Q: What does GGA-PBEsol give for TaAlBa2O6 (Fm-3m, No. 225)?
A: The Voigt–Reuss–Hill shear modulus is 104.6 GPa, the VRH-averaged elastic modulus E is 261.8 GPa, the ν (Hill average) is 0.252, the polycrystalline longitudinal elastic wave velocity vl is 6.405 km/s and the transverse acoustic velocity vT in polycrystalline form is 3.690 km/s.

Task: estimate the MACE-MPA-0 (machine-learned potential) result for IrRuGe2 (P4/mmm, No. 123).
Answer: Voigt–Reuss–Hill shear modulus 43.85 GPa, VRH-averaged elastic modulus E 124.0 GPa, elastic constant C11 301.0 GPa, elastic constant C12 205.7 GPa, elastic constant C13 207.6 GPa and elastic constant C33 317.6 GPa

Task: estimate the PET-OMAD-S (machine-learned potential) result for MgCaSe2 (R-3m, No. 166).
Answer: Voigt–Reuss–Hill shear modulus 34.99 GPa, VRH-averaged elastic modulus E 86.08 GPa, elastic constant C11 97.15 GPa, elastic constant C12 29.56 GPa, elastic constant C13 31.82 GPa and elastic constant C33 97.90 GPa

Task: estimate the PET-OMAD-S (machine-learned potential) result for CdZnBeS2Se (P21, No. 4).
Answer: Voigt–Reuss–Hill shear modulus 31.66 GPa, VRH-averaged elastic modulus E 82.70 GPa, maximum zone-centre phonon frequency ω_max of the modelled cell 549.3 cm^-1, enthalpy of mixing ΔH_mix from the Cmc21 end members Be2CdS2Se and Zn2CdS2Se 2.410 meV/atom, ν (Hill average) 0.306 and polycrystalline longitudinal elastic wave velocity vl 4.952 km/s

Task: estimate the SevenNet-l3i5 (machine-learned potential) result for In4NSb2As (Pm, No. 6).
Answer: Voigt–Reuss–Hill shear modulus 16.46 GPa, VRH-averaged elastic modulus E 43.68 GPa, maximum zone-centre phonon frequency ω_max of the modelled cell 340.5 cm^-1, enthalpy of mixing ΔH_mix from the Pmm2 end members In4NSb3 and In4NAs3 0.418 meV/atom, ν (Hill average) 0.327 and polycrystalline longitudinal elastic wave velocity vl 3.340 km/s

Q: What does SevenNet-0 (machine-learned potential) give for AgNaK2F6 (Fm-3m, No. 225) (remark: doubtful: the cell is unstable against strain in DFT)?
A: The Voigt–Reuss–Hill shear modulus is 15.75 GPa, the VRH-averaged elastic modulus E is 41.16 GPa, the elastic constant C11 is 65.23 GPa, the elastic constant C12 is 20.51 GPa, the elastic constant C44 is 12.42 GPa and the ν (Hill average) is 0.306.

Task: estimate the GGA-PBEsol result for Na2Ge2O5 (C2/m, No. 12).
Answer: Voigt–Reuss–Hill shear modulus 25.49 GPa, VRH-averaged elastic modulus E 67.63 GPa, ν (Hill average) 0.327, polycrystalline longitudinal elastic wave velocity vl 5.110 km/s and transverse acoustic velocity vT in polycrystalline form 2.594 km/s

Q: What does SevenNet-0 (machine-learned potential) give for PdPtCo2 (P4/mmm, No. 123)?
A: The Voigt–Reuss–Hill shear modulus is 65.53 GPa, the VRH-averaged elastic modulus E is 176.4 GPa, the elastic constant C11 is 235.5 GPa, the elastic constant C12 is 171.0 GPa, the elastic constant C13 is 163.0 GPa and the elastic constant C33 is 258.2 GPa.

Q: What does MACE-MPA-0 (machine-learned potential) give for HfRhCo4 (F-43m)?
A: The Voigt–Reuss–Hill shear modulus is 80.57 GPa, the VRH-averaged elastic modulus E is 212.4 GPa, the elastic constant C11 is 298.3 GPa, the elastic constant C12 is 142.7 GPa, the elastic constant C44 is 82.47 GPa and the ν (Hill average) is 0.318.

Q: What does PET-OMat-S (machine-learned potential) give for Co4CuNb (F-43m, No. 216)?
A: The Voigt–Reuss–Hill shear modulus is 73.92 GPa, the VRH-averaged elastic modulus E is 195.6 GPa, the elastic constant C11 is 268.2 GPa, the elastic constant C12 is 142.1 GPa, the elastic constant C44 is 82.19 GPa and the ν (Hill average) is 0.323.

Task: estimate the MACE-MPA-0 (machine-learned potential) result for Sr2CN2ClBr (Cm).
Answer: Voigt–Reuss–Hill shear modulus 16.52 GPa, VRH-averaged elastic modulus E 43.77 GPa, ν (Hill average) 0.325, polycrystalline longitudinal elastic wave velocity vl 4.283 km/s, transverse acoustic velocity vT in polycrystalline form 2.181 km/s and Debye temperature from elastic constants 257.4 K

Task: estimate the GGA-PBEsol result for Sn4HgCd3S4 (Cm, No. 8).
Answer: Voigt–Reuss–Hill shear modulus 12.51 GPa, VRH-averaged elastic modulus E 33.94 GPa, maximum zone-centre phonon frequency ω_max of the modelled cell 245.4 cm^-1, ν (Hill average) 0.357, polycrystalline longitudinal elastic wave velocity vl 2.932 km/s and transverse acoustic velocity vT in polycrystalline form 1.384 km/s

Q: What does PET-OMAD-S (machine-learned potential) give for Ta3Ag (Pm-3n)?
A: The Voigt–Reuss–Hill shear modulus is 56.19 GPa, the VRH-averaged elastic modulus E is 153.1 GPa, the elastic constant C11 is 342.4 GPa, the elastic constant C12 is 107.3 GPa, the elastic constant C44 is 32.56 GPa and the ν (Hill average) is 0.363.

Q: What does Stillinger-Weber (force field) give for Cd6Se2TeS3 (P1)?
A: The Voigt–Reuss–Hill shear modulus is 33.06 GPa, the VRH-averaged elastic modulus E is 82.64 GPa, the ν (Hill average) is 0.250, the polycrystalline longitudinal elastic wave velocity vl is 4.293 km/s, the transverse acoustic velocity vT in polycrystalline form is 2.479 km/s and the Debye temperature from elastic constants is 272.6 K.

Q: What does GGA-PBEsol give for chalcopyrite InCuS2?
A: The Voigt–Reuss–Hill shear modulus is 26.54 GPa, the VRH-averaged elastic modulus E is 71.29 GPa, the elastic constant C11 is 96.17 GPa, the elastic constant C12 is 64.72 GPa, the elastic constant C13 is 65.77 GPa and the elastic constant C33 is 97.14 GPa.

Task: estimate the PET-OMAD-S (machine-learned potential) result for Ca3YPt4Cd2 (C2).
Answer: Voigt–Reuss–Hill shear modulus 31.47 GPa, VRH-averaged elastic modulus E 84.18 GPa, maximum zone-centre phonon frequency ω_max of the modelled cell 224.2 cm^-1, enthalpy of mixing ΔH_mix from the Immm end members Ca2Pt2Cd and Y2Pt2Cd -3.507 meV/atom, ν (Hill average) 0.337 and polycrystalline longitudinal elastic wave velocity vl 3.701 km/s

Q: What does SevenNet-l3i5 (machine-learned potential) give for InAu6 (P4/mmm, No. 123)?
A: The Voigt–Reuss–Hill shear modulus is 10.58 GPa, the VRH-averaged elastic modulus E is 30.70 GPa, the elastic constant C11 is 124.2 GPa, the elastic constant C12 is 112.1 GPa, the elastic constant C13 is 94.09 GPa and the elastic constant C33 is 109.5 GPa.

Q: What does GGA-PBEsol give for AlGaIn3N5 (R3m, No. 160)?
A: The Voigt–Reuss–Hill shear modulus is 66.11 GPa, the VRH-averaged elastic modulus E is 173.3 GPa, the elastic constant C11 is 254.1 GPa, the elastic constant C12 is 101.0 GPa and the elastic constant C13 is 88.54 GPa.

Q: What does PET-OMAD-S (machine-learned potential) give for ZnPbSn2P3Sb (P1)?
A: The Voigt–Reuss–Hill shear modulus is 15.07 GPa, the VRH-averaged elastic modulus E is 40.41 GPa, the ν (Hill average) is 0.341, the polycrystalline longitudinal elastic wave velocity vl is 3.326 km/s, the transverse acoustic velocity vT in polycrystalline form is 1.635 km/s and the Debye temperature from elastic constants is 182.9 K.

Q: What does GFN1-xTB (tight binding) give for Rh7Nb (Fm-3m, No. 225)?
A: The Voigt–Reuss–Hill shear modulus is 127.7 GPa, the VRH-averaged elastic modulus E is 318.4 GPa, the elastic constant C11 is 347.4 GPa, the elastic constant C12 is 140.4 GPa, the elastic constant C44 is 146.9 GPa and the ν (Hill average) is 0.247.

Task: estimate the r²SCAN result for Ga2CaAs2 (R-3m, No. 166).
Answer: Voigt–Reuss–Hill shear modulus 42.91 GPa, VRH-averaged elastic modulus E 104.8 GPa, elastic constant C11 129.7 GPa, elastic constant C12 28.19 GPa and elastic constant C13 33.23 GPa

Q: What does GGA-PBEsol give for AlGa5P3Sb3 (P3m1, No. 156)?
A: The Voigt–Reuss–Hill shear modulus is 36.91 GPa, the VRH-averaged elastic modulus E is 92.96 GPa, the elastic constant C11 is 117.4 GPa, the elastic constant C12 is 40.77 GPa, the elastic constant C13 is 32.35 GPa and the elastic constant C33 is 133.8 GPa.

Task: estimate the PET-OMat-S (machine-learned potential) result for Ru3YLa2Si6 (C2/m, No. 12).
Answer: Voigt–Reuss–Hill shear modulus 30.09 GPa, VRH-averaged elastic modulus E 82.94 GPa, maximum zone-centre phonon frequency ω_max of the modelled cell 356.3 cm^-1, ν (Hill average) 0.378, polycrystalline longitudinal elastic wave velocity vl 4.999 km/s and transverse acoustic velocity vT in polycrystalline form 2.215 km/s

Q: What does GGA-PBEsol give for Os2SrO6 (P-31m, No. 162)?
A: The Voigt–Reuss–Hill shear modulus is 35.83 GPa, the VRH-averaged elastic modulus E is 95.99 GPa, the elastic constant C11 is 209.7 GPa, the elastic constant C12 is 139.1 GPa, the elastic constant C13 is 63.04 GPa and the elastic constant C33 is 88.43 GPa.